First-principles data

## Ge3 O8 Si1 (space group C2/m), under uniaxial strain of +1% in the [001] direction
rigid-ion Morse (force field) results
mean atomic volume: 9.2 Å^3/atom

## TaNbW2S4Se4 (space group P-6m2), +1.6% biaxial strain in the (0001) plane
GFN1-xTB (tight binding) results
mean atomic volume: 17.9 Å^3/atom

## Ag5 Ni1 Sn2 (space group Pm)
PBE results
density of states within about 0.4 eV of the Fermi energy: 0.384 states/eV per atom

## Ge1 O4 Si1 (space group P2_1), -1.5% biaxial strain parallel to (001)
PBE results
longest center-to-vertex distance in the Si coordination polyhedron: 1.639 angstrom
lattice strain perpendicular to the (001) planes: 0.682 %

## FeSi-type RuSi (space group P213)
PBE results
remark: doubtful: the gap is so narrow that the bands may be inverted
harmonic mean of the directional hole effective masses: 1.119 mₑ

## 2H-NbS2 (space group P6_3/mmc)
GFN1-xTB (tight binding) results
mean atomic volume: 16.3 Å^3/atom

## calcite-type FeBO3, under uniaxial strain of +0.8% in the [0001] direction
LDA results
remark: not the ground state
total magnetic moment per atom: 0.98 Bohr magnetons per atom

## B2 CoAl (space group Pm-3m), at 12 GPa
LDA results
density of states within about 0.2 eV of the Fermi energy: 0.365 states/eV per atom
mean magnitude of the group velocity on the Fermi surface: 3.186 10⁵ m/s

## Ni1 Pt1 Ru6 (space group P-6m2)
BLYP results
remark: doubtful: it includes the strain energy of another functional's geometry
ΔEf: 0.17 eV/atom

## CoPd (space group Pmmn), -0.75% biaxial strain in the (010) plane
PBEsol results
mean atomic volume: 12.6 Å^3/atom

## As1 I1 Mg2 (space group R3m), under uniaxial strain of -3% in the [11-20] direction
SCAN results
mean atomic volume: 31.3 Å^3/atom

## C, isolated sheet, biaxial strain ε∥ = -3%
LDA results
strain energy per atom: 68.10 meV atom⁻¹
average in-plane stress (tensile positive): -15.00 N/m